formula & symmetry & method & result \\
\hline
Fe$_{12}$As$_5$ & R32, #155 & r²SCAN & mean Bader charge on iron atoms 0.34 e; mean Bader charge on arsenic atoms -0.83 e \\
Pr(SO$_4$)Cl & P2$_1$/c, #14 & r²SCAN & atomic volume 15.2 Å3/atom \\